The N–vacancy complex (N_O–V_O) in baddeleyite-type hafnium(IV) oxide (in its lowest form at each charge) was studied in DD-r²SCAN (remark: its two charges lie on unlike sites or axes; not checked against measurements), where its (-/0) thermodynamic transition level above the valence band edge equals 4.99 eV, its rate of change with pressure of ET − EV for the (0/-1) level equals 8 meV/GPa and its pressure coefficient of EC − ε(0/-1) equals 0 meV/GPa.
Within rev-vdW-DF2, the conversion of adsorbed Mo(NH3)Cl2 to adsorbed Mo(HCl)(NH2)Cl on Mo/N-terminated β-Mo2N(001) (remark: this method missed its lab check) is found to have an energy barrier for the surface reaction from the adsorbed initial state of 1.64 eV.
a pair of neutral K and Lu atoms in vacuum (lowest electronic state found, classical scattering by the repulsive part of the potential, by centre-of-mass energy) was studied in scalar-relativistic PBE0 (remark: not checked against measurements), where its momentum-transfer cross section at 100 eV equals 4.34 Å², its momentum-transfer cross section at 300 eV equals 2.60 Å², its momentum-transfer cross section at 1000 eV equals 1.39 Å² and its momentum-transfer cross section at 3000 eV equals 0.723 Å².
Within r2SCAN, a P atom occupying an O lattice site (P_O) in bixbyite diindium trioxide (charge +1, C1 symmetry) is found to have a P-O bond distance at the defect site of 1.696 Å and a net spin magnetic moment of 0 Bohr magnetons.
Within rev-vdW-DF2, adsorbed CH2CHCC on Ru(10-15) (remark: this method missed its lab check) is found to have a formation energy relative to CH4(g) and H2(g) of 2.87 eV.
Within r2SCAN, an O atom (bonded to 2 In, 1 Ga and 1 Zn; 3.01 Å from the defect) at interstitial H (charge +1; as a hydroxyl; nearest metals Zn at 2.5 Å, Ga at 2.5 Å, In at 2.6 Å, Zn at 2.6 Å and In at 2.9 Å) in InGaZnO4 with an amorphous structure (remark: not checked against measurements; a learned potential made the glass; includes a lasting rearrangement of the glass; without the cell's charged background, about 0.2 eV higher per unit of positive charge; with the core hole its sign may differ) is found to have an initial-state contribution to the O 1s binding energy shift from the average over O atoms in the defect-free film of 0.30 eV and an initial-state oxygen 1s core-electron binding energy minus that of the same atom without the defect of -0.02 eV.
Tris(dimethylamino)(methyl)silane adsorbed on amorphous Al2O3 surface bearing 7.2 OH groups per nm² (1.11 nm² cell) was studied in transition-state theory on optB88-vdW//r²SCAN+rVV10 (remark: not checked against measurements; one patch of a glass that a learned potential made; the slab has a lower form), where its kB T² d ln k_des/dT for molecular desorption at 250 °C equals 1.13 eV, its log10(k_des/s⁻¹) for molecular desorption at 150 °C equals 8.0, its log10(k_des/s⁻¹) for molecular desorption at 250 °C equals 10.6 and its log10(k_des/s⁻¹) for molecular desorption at 350 °C equals 12.3.
the reaction Al(N(CH3)2)(C2H5)* → Al(C2H5)* + N(CH3)2* on Al/Sc-terminated Al3Sc(111) was studied in optB88-vdW//rev-vdW-DF2 (remark: the same calculation in rev-vdW-DF2 missed its lab check; the saddle has no imaginary mode on a rigid slab), where its energy barrier for the surface reaction from the adsorbed initial state equals 0.72 eV.
Within scalar-relativistic r²SCAN, an isolated V⁰–V⁰ atom pair (lowest electronic state found) is found to have an E_HOMO at R = 1.1 Å of -2.62 eV, an E_HOMO at R = 1.2 Å of -2.13 eV, an E_HOMO at R = 1.3 Å of -3.18 eV, an E_HOMO at R = 1.4 Å of -3.37 eV, an E_HOMO at R = 1.5 Å of -3.25 eV and an E_HOMO at R = 1.6 Å of -3.21 eV.
Within scalar-relativistic r²SCAN, a pair of neutral H and Nb atoms in vacuum (lowest electronic state found, spin-unrestricted) is found to have an expectation value of S² at a separation of 0.25 Å of 12, an expectation value of S² at a separation of 0.3 Å of 12, an expectation value of S² at a separation of 0.35 Å of 12, an expectation value of S² at a separation of 0.4 Å of 6.01, an expectation value of S² at a separation of 0.45 Å of 6.01 and an expectation value of S² at a separation of 0.5 Å of 6.00.
β-phase Ga2O3 (C2/m) doped on Ga sites to Si/(Si + Ga) = 1.67 at.% (6.3×10²⁰ Si atoms/cm³) (periodic array of neutral dopants, site beside 4 O, at the undoped r2SCAN lattice) was studied in r2SCAN (remark: the same calculation in HSE06 missed its lab check), where its SOC-induced change in the optical effective mass (undoped host, rigid-band approximation, same electron concentration) equals 0.0 %.
Within RPBE, a single Co adatom on a 1-ML pseudomorphic Ag overlayer on Pt(111) (remark: not checked against measurements; the added element's arrangement is assumed) is found to have a lowest hopping diffusion barrier of 0.037 eV.